DFT results

compound, space group, case, theory, remark, result
Au5In, P4/mmm, "Ni at the Au position (next to 9 Au and 1 In), 1 in every 20 substituted", DFT (PBEsol), -, "near-Fermi-level density of states (DOS, window half-width ≈ 0.4 eV) 0.394 states/eV per atom"
tetragonal MnRh2Sb, -, "Re at the Mn position, 1 in every 8 substituted", r2SCAN meta-GGA, -, "near-Fermi-level density of states (DOS, window half-width ≈ 0.4 eV) 0.406 states/eV per atom; spin polarization near the Fermi level 19.82 %; total spin magnetic moment of the cell 32.24 μ_B; maximum spin magnetic moment on a single atom 4.069 μ_B"
MoN2Zr, R-3, "neutral Mo vacancy (site 2 of 2), supercell of 48 atoms", HSE03, doubtful: a reported test of magnetic order or of stability may not show what is said of it, "near-Fermi-level density of states (DOS, window half-width ≈ 0.4 eV) 0.263 states/eV per atom"
Ag2Mg3Y2, C2/m, -, DFT-LDA, -, "near-Fermi-level density of states (DOS, window half-width ≈ 0.4 eV) 0.680 states/eV per atom"
BaGa4Pd2Pt, R-3m, -, HSE06 hybrid DFT, -, "near-Fermi-level density of states (DOS, window half-width ≈ 0.4 eV) 0.292 states/eV per atom"
CaGaGeRh2, I4mm, "Zn at the Ga position, 1 in every 5 substituted", r2SCAN meta-GGA, -, "near-Fermi-level density of states (DOS, window half-width ≈ 0.4 eV) 0.396 states/eV per atom"
Y2CuAl3, P63/mmc, -, r2SCAN meta-GGA, -, "near-Fermi-level density of states (DOS, window half-width ≈ 0.4 eV) 0.581 states/eV per atom"
CuZnRhO4, Imma, "neutral Cu vacancy, 28-atom cell", r2SCAN meta-GGA, -, "near-Fermi-level density of states (DOS, window half-width ≈ 0.4 eV) 0.598 states/eV per atom"
Co3Ru7, P-6m2, "Ga at the Co position (site 2 of 2), 11.1% Ga doping", r2SCAN meta-GGA, -, "near-Fermi-level density of states (DOS, window half-width ≈ 0.4 eV) 0.905 states/eV per atom; spin polarization near the Fermi level -10.81 %; total spin magnetic moment of the cell 13.38 μ_B; maximum spin magnetic moment on a single atom 1.789 μ_B"
ReO3-type F3Ti, -, "Ru at the Ti position, 1 in every 8 substituted", BLYP, -, "near-Fermi-level density of states (DOS, window half-width ≈ 0.4 eV) 0.446 states/eV per atom; spin polarization near the Fermi level 93.51 %; total spin magnetic moment of the cell 5.978 μ_B; maximum spin magnetic moment on a single atom 0.953 μ_B"
Hf2TiV2Se10, P-3m1, "neutral Ti-on-Hf antisite, 45-atom cell", rVV10, -, "near-Fermi-level density of states (DOS, window half-width ≈ 0.4 eV) 0.518 states/eV per atom; spin polarization near the Fermi level 53.06 %; total spin magnetic moment of the cell 6.643 μ_B; maximum spin magnetic moment on a single atom 1.291 μ_B"
CaYPd4Al2, P-6m2, "La substituting for Y, 1 in 4", r2SCAN meta-GGA, -, "near-Fermi-level density of states (DOS, window half-width ≈ 0.4 eV) 0.477 states/eV per atom"